Computed values

Task: estimate the r2SCAN+rVV10 result for Ag2K2Te4Th in C2/m.
Answer: nearest-neighbour Ag–Te distance 2.83 angstrom, nearest-neighbour Th–Te distance 3.13 angstrom and nearest-neighbour K–Te distance 3.49 angstrom

Task: estimate the r2SCAN result for Au3La4Ru in Pm.
Answer: nearest-neighbour La–Ru distance 2.40 angstrom, nearest-neighbour La–Au distance 3.05 angstrom and Au–Au nearest-neighbor distance 3.06 angstrom

Task: estimate the r2SCAN+U result for Be3Fe4Si3O12Se in P2.
Answer: nearest-neighbour Be–O distance 1.62 angstrom, nearest-neighbour Si–O distance 1.63 angstrom, nearest-neighbour Fe–O distance 2.01 angstrom and nearest-neighbour Fe–Se distance 2.50 angstrom

Q: What does r2SCAN+rVV10 give for barium triselenide in P21212?
A: The Se–Se nearest-neighbor distance is 2.39 angstrom and the nearest-neighbour Ba–Se distance is 3.34 angstrom.

Q: What does r2SCAN give for La8SSn5 in I-4?
A: The nearest-neighbour La–S distance is 3.06 angstrom and the nearest-neighbour La–Sn distance is 3.21 angstrom.

Task: estimate the r2SCAN+rVV10 result for Cl5CuRbTl2 in I4/mcm.
Answer: nearest-neighbour Cu–Cl distance 2.25 angstrom, nearest-neighbour Tl–Cl distance 3.05 angstrom and nearest-neighbour Rb–Cl distance 3.45 angstrom

Q: What does r2SCAN+rVV10 give for Na2Se4ThU in P2/m?
A: The nearest-neighbour Th–Se distance is 2.95 angstrom, the nearest-neighbour U–Se distance is 2.95 angstrom and the nearest-neighbour Na–Se distance is 2.98 angstrom.

Task: estimate the r2SCAN+U result for CaNp3O12Rb4 in Im-3m.
Answer: nearest-neighbour Np–O distance 1.93 angstrom, nearest-neighbour Ca–O distance 2.38 angstrom and nearest-neighbour Rb–O distance 3.05 angstrom

Task: estimate the r2SCAN result for BeF5Y in C2/c.
Answer: nearest-neighbour Be–F distance 1.54 angstrom and nearest-neighbour Y–F distance 2.17 angstrom

Task: estimate the r2SCAN result for In9Rh2 in P21/c.
Answer: nearest-neighbour Rh–In distance 2.66 angstrom

Q: What does r2SCAN give for KCuHfSe2S in Cmcm?
A: The nearest-neighbour Cu–S distance is 2.32 angstrom, the nearest-neighbour Cu–Se distance is 2.40 angstrom, the nearest-neighbour Hf–S distance is 2.61 angstrom and the nearest-neighbour K–S distance is 3.24 angstrom.

Task: estimate the r2SCAN result for CuLuSn in P63mc.
Answer: nearest-neighbour Cu–Sn distance 2.67 angstrom and nearest-neighbour Lu–Cu distance 2.84 angstrom

Q: What does r2SCAN+U give for CoFeO8P2 in P21/m?
A: The nearest-neighbour P–O distance is 1.51 angstrom, the nearest-neighbour Co–O distance is 1.85 angstrom and the nearest-neighbour Fe–O distance is 1.92 angstrom.

Q: What does r2SCAN+U give for Fe2O12P3Sn in R-3c?
A: The nearest-neighbour P–O distance is 1.51 angstrom, the nearest-neighbour Fe–O distance is 1.92 angstrom and the nearest-neighbour Sn–O distance is 2.27 angstrom.

Q: What does r2SCAN give for AlB2CoMn in Amm2?
A: The B–B nearest-neighbor distance is 1.75 angstrom, the nearest-neighbour Co–B distance is 2.14 angstrom, the nearest-neighbour Mn–B distance is 2.14 angstrom and the nearest-neighbour Al–B distance is 2.23 angstrom.

Task: estimate the r2SCAN result for Au2PtSc in P4mm.
Answer: nearest-neighbour Sc–Au distance 2.76 angstrom, nearest-neighbour Pt–Au distance 2.81 angstrom and nearest-neighbour Sc–Pt distance 2.81 angstrom

Task: estimate the r2SCAN result for Au6CuSn in C2/m.
Answer: nearest-neighbour Cu–Au distance 2.62 angstrom and nearest-neighbour Au–Sn distance 2.82 angstrom

Q: What does r2SCAN give for B2Co5GaZn2 in P4/mbm?
A: The nearest-neighbour Co–B distance is 1.97 angstrom, the nearest-neighbour Co–Ga distance is 2.40 angstrom and the nearest-neighbour Zn–B distance is 2.43 angstrom.

Task: estimate the r2SCAN+U+rVV10 result for Br8CsRbV2 in R-3.
Answer: nearest-neighbour V–Br distance 2.38 angstrom, nearest-neighbour Rb–Br distance 3.44 angstrom and nearest-neighbour Cs–Br distance 3.72 angstrom

Q: What does r2SCAN give for AgCu4Zn8 in I4/mmm?
A: The Cu–Cu nearest-neighbor distance is 2.47 angstrom, the nearest-neighbour Cu–Zn distance is 2.47 angstrom and the nearest-neighbour Ag–Zn distance is 2.88 angstrom.

Q: What does r2SCAN give for Sr2Au6SiAs in Pmmn?
A: The nearest-neighbour Au–Si distance is 2.37 angstrom, the nearest-neighbour Au–As distance is 2.48 angstrom and the nearest-neighbour Sr–As distance is 3.32 angstrom.

Q: What does r2SCAN give for CaPSc in I4/mmm?
A: The nearest-neighbour Sc–P distance is 2.83 angstrom and the nearest-neighbour Ca–P distance is 2.97 angstrom.

Task: estimate the r2SCAN result for Al2Ti3Zn in Cmmm.
Answer: nearest-neighbour Zn–Al distance 2.76 angstrom and Ti–Ti nearest-neighbor distance 2.78 angstrom

Task: estimate the r2SCAN result for AuBaMgPd in R3m.
Answer: nearest-neighbour Mg–Pd distance 2.71 angstrom, nearest-neighbour Mg–Au distance 2.75 angstrom and nearest-neighbour Ba–Pd distance 3.33 angstrom

Q: What does r2SCAN give for Ga3Mg3Pd in C2/m?
A: The nearest-neighbour Pd–Ga distance is 2.56 angstrom, the Ga–Ga nearest-neighbor distance is 2.60 angstrom, the nearest-neighbour Mg–Ga distance is 2.71 angstrom and the nearest-neighbour Mg–Pd distance is 2.76 angstrom.

Q: What does r2SCAN give for Nb7Rh in R-3m?
A: The nearest-neighbour Nb–Rh distance is 2.70 angstrom and the Nb–Nb nearest-neighbor distance is 2.79 angstrom.

Task: estimate the r2SCAN result for As3InZn4 in R-3m.
Answer: nearest-neighbour Zn–As distance 2.46 angstrom and nearest-neighbour In–As distance 3.25 angstrom

Q: What does r2SCAN give for PbPdSm in P-62m?
A: The nearest-neighbour Pd–Pb distance is 2.86 angstrom and the nearest-neighbour Sm–Pd distance is 3.10 angstrom.

Q: What does r2SCAN give for AuCuS3Se in P21/m?
A: The nearest-neighbour Se–S distance is 2.25 angstrom, the nearest-neighbour Cu–S distance is 2.28 angstrom and the nearest-neighbour Au–S distance is 2.38 angstrom.

Task: estimate the r2SCAN result for AgCu2Mg6 in Immm.
Answer: Cu–Cu nearest-neighbor distance 2.38 angstrom, nearest-neighbour Mg–Cu distance 2.59 angstrom and nearest-neighbour Mg–Ag distance 2.84 angstrom

Q: What does r2SCAN+rVV10 give for Ca2K3S6U in C2/m?
A: The nearest-neighbour U–S distance is 2.64 angstrom, the nearest-neighbour Ca–S distance is 2.84 angstrom and the nearest-neighbour K–S distance is 3.13 angstrom.

Task: estimate the r2SCAN+rVV10 result for Ce3Rb4ScSe8 in R-3m.
Answer: nearest-neighbour Sc–Se distance 2.80 angstrom, nearest-neighbour Ce–Se distance 2.97 angstrom and nearest-neighbour Rb–Se distance 3.39 angstrom